DFT results

The (010) surface of Ag2Au2AsF (Fdd2) (7.1 Å film) was studied in GAM, where its E_vac − E_CBM equals 5.0 eV. Within HSE06, the (010) surface of MgCdZn3Te5 (Cm) (4.4 Å film) is found to have an E_vac − E_CBM of 2.8 eV. The (110) surface of NH4At (P-43m) (15.4 Å film) was studied in r2SCAN, where its E_vac − E_CBM equals 2.3 eV. The (010) surface of PbCd3Se2Te2 (Amm2) (10.1 Å film) was studied in LDA, where its E_vac − E_CBM equals 4.0 eV. Within r2SCAN, the (010) surface of Lu2S2Te (Immm) (10.4 Å film) is found to have an E_vac − E_CBM of 3.4 eV. The (010) surface of MgCdTe2 (C2/m) (4.2 Å film) was studied in r2SCAN, where its E_vac − E_CBM equals 3.8 eV. Within TASK, the (100) surface of Ca2CdAsSb (Cmc21) (4.4 Å film) is found to have an E_vac − E_CBM of 2.1 eV. Within WC, the (010) surface of Mg2Cd3STe4 (Cm) (4.5 Å film) is found to have an E_vac − E_CBM of 3.2 eV. Within r2SCAN, the (10-11) surface of CaMg2P2O8 (P-3) (3.8 Å film) is found to have an E_vac − E_CBM of 2.1 eV. Within HSE06, the (010) surface of K2TlBr3 (Immm) (9.8 Å film) is found to have an E_vac − E_CBM of 1.6 eV. A sheet of CuB2C8N8 was studied in PBEsol, where its E_vac − E_CBM equals 7.8 eV. Within HISS, a slab cut parallel to the (10-10) plane of Be3N2 (about 7 Å thick) is found to have an E_vac − E_CBM of 1.8 eV.